First-principles data

At the WC level, Li2MnCl4 [#65] (remark: doubtful) shows an electron effective mass of 1.79 m0.
According to GGA-PBEsol, CsRbKCu3AsP [R3m] (1 + 1 superlattice) has an electron effective mass of 0.54 m0.